- vacuum-separated Hf0.5Zr0.5O2 (111) slab containing 4 cation planes and constructed from the non-centrosymmetric orthorhombic structure (space group Pca2_1), polarization along the c axis, alternating Hf/Zr layers, bare surfaces: r2SCAN+rVV10 (remark: not checked against measurements; includes the effect of the field from its faces' net charge) excess stress per face along the cell's 7.14 Å edge (positive if tensile) 3.32 N/m, excess stress per face perpendicular to the cell's 7.14 Å edge (positive if tensile) 3.10 N/m, magnitude of the shear excess stress per face along the cell's 7.14 Å edge 0.29 N/m